formula & system & functional & remark & result \\
\hline
clean Si(100)-p(2×2) surface with asymmetric dimers & C atom (bonded to 2 H, N and C; one of 6 alike) of intact adsorbed Ta(NtBu)(NEt2)3, adsorbate coverage of 0.42 per nm² & HSE06 ΔSCF on r2SCAN+rVV10 geometries & its lab check passed, but had no case like this; at best metastable, as a reacted form is lower & C 1s core ionization energy (relative to the vacuum level of the surface with no adsorbate, calibrated using one experimental peak) 290.56 eV \\
non-crystalline WO$_{3}$ & reaction W-O + HF → W-F + H-O of one molecule with one W-O bond, at one 1.71 Å bond picked for a low transition state, with the attacked W bonded to 5 O, and the leaving O to 1 W & r2SCAN+rVV10 & a learned potential made the glass; its cells are open ones, with large voids; rough, as the saddle's unstable mode wasn't resolved; the attacked bond doesn't fully break; a higher saddle may lie on the way & zero-point correction to E$_{TS}$, with the free gas and the empty glass as reference 0.05 eV \\